DFT-LDA gives C4H6 in C2/m (-2.25% biaxial strain in the (001) plane, other dimensions held) an energy relative to the unstrained structure of 1.466 meV/atom and a mean in-plane stress (negative in compression) of -1.503 GPa.
HISS+SOC predicts that V6CuTeSe in P-6 (on the lattice of Ti6CuTeSe) has a N(E) within ~0.2 eV of E_F of 0.297 states/eV per atom.